First-principles data

TiTaGe(001) [#139], 14.1 Å thick
functional: LDA
electronic DOS in a window of about ±0.2 eV centered on the Fermi energy: 0.738 states/eV per atom

ordered In₀.₂₅Ga₀.₇₅P₀.₅As₀.₅(010) [#8], 4.0 Å thick
functional: PBEsol
theoretical minimum direct energy gap: 1.856 eV